DFT results

bare monoclinic ZrO2(-111), surface Zr atom (bonded to 6 O and H, and to Si of the adsorbate; 1.3 Å below the adsorbate-free surface's top heavy atom) beside reacted Si2H6 (split into SiH3 (on O) and SiH3 (on Zr)), coverage 0.75 per nm²
functional: PBEsol ΔSCF on r²SCAN+rVV10 geometries
remark: its lab check passed, but had no case like this; its calibration, in a metal, may not carry over; other products may be lower; less sure, as electrons probably drifted into a level that the hole pulls down; less sure for a transition metal in a compound
Zr 3d5/2 BE (vs. E_vac of the adsorbate-free surface, one-point calibration to experiment): 186.38 eV